DFT results

crystal & space group & system & theory & remark & result \\
\hline
silicon (100)-(2×1) surface with one OH group and one hydrogen atom per dimer and the groups lined up on one side of the row & - & band of the antisymmetric Hf-Cl stretch of Cl bonded to Hf (one mode per cell) at the reacting site after the step O-H* + HfCl4 → O-HfCl3* + HCl, lateral cell size 1.2 nm² & PBEsol & not checked against measurements; the product may have lower forms; less sure, as it couples to atoms that were held; rough, from few k-points & IR band intensity per simulation cell (sum over both field directions parallel to the surface) 150 km/mol \\
the reaction H2O2* → OOH* + H* on Mo(110) precovered with 2.3 (EtCp) per nm² & - & 1.75 nm² cell & harmonic transition-state theory on rev-vdW-DF2 & this method missed its lab check on clean surfaces' barriers; any barrier to entering the layer is left out; only an estimate, as no saddle converged; may be too fast, as any rise to the separated fragments isn't counted & common logarithm of the reaction probability per surface collision from the gas phase at 300 °C, layer blocking not included 0.0 \\
tantalum hemicarbide & P$\bar{3}$m1 & vacancy-mediated migration of Pd, replacing tantalum, with a tantalum-site vacancy as its partner & PBEsol on r2SCAN geometries & the same calculation in r2SCAN missed its lab check & activation energy of diffusion at a fixed vacancy concentration 2.19 eV \\
a-InGaZnO$_4$ with OH coverage of 6.9 nm⁻² & - & surface In atom (bonded to 5 O; 3.8 Å below the adsorbate-free surface's top heavy atom) beside the adsorbed product of the step O-H* + O-AlCl2* → (O)2AlCl* + HCl (earlier: AlCl3 monomer binds at O-H and loses Cl as HCl), surface coverage 0.86 nm⁻² & HSE06 ΔSCF on r2SCAN+rVV10 geometries & its lab check passed, but had no case like this; one small patch, and a learned potential made the glass; the surface is metastable, as it has a lower form; the product may have lower forms & binding energy offset of the indium 3d5/2 photoemission peak from the substrate's own peak 0.22 eV \\
rhombohedral barium titanate & - & Cd-on-Ti substitution & HSE06 & a further charge may be stable & highest stable charge state 0.00 e; minimum stable charge q$_{min}$ -2 e \\
a-Sn-Zn-O (Sn:Zn = 1:2) containing an H_i defect & - & 154-atom supercell, sample 2 & HSE06 + transition-state theory with r2SCAN prefactors & a learned potential made the glass; the activation energy is too high, to judge by measurements on In-Ga-Zn oxides & log10 diffusion coefficient (cm²/s) of the defect with charge +1 at T = 100 °C -16.1; log10 diffusion coefficient (cm²/s) of the defect with charge +1 at T = 200 °C -12.7; log10 diffusion coefficient (cm²/s) of the defect with charge +1 at T = 300 °C -10.5; log10 diffusion coefficient (cm²/s) of the defect with charge +1 at T = 400 °C -9.0 \\
ruthenium & P6$_3$/mmc & H_i–S_Ru defect pair, 96-atom host supercell & r2SCAN & not checked against measurements & binding energy (most stable structure identified, positive for attraction and negative for repulsion) 0.255 eV \\
clean Si(001)-(2×1) under +3.0% biaxial strain & - & neutral Sn atom on Si's site, 2.51 nm² slab cell & rev-vdW-DF2//r2SCAN+rVV10 & r2SCAN+rVV10 missed its lab check & E$_{seg}$(9→1), top layer, negative = favourable -0.92 eV; ΔE(9→2), negative when favorable -0.32 eV; layer-9-to-layer-3 segregation energy, inter-row position, negative values favour segregation -0.37 eV; segregation energy to the 3rd atomic layer from the 9th, under a dimer row (negative = energetically favored) -0.08 eV; fourth-layer segregation energy between the dimer rows, referenced to the ninth layer, negative if favourable -0.25 eV; layer-9-to-layer-4 segregation energy, beneath-dimer-row position, negative values favour segregation 0.13 eV \\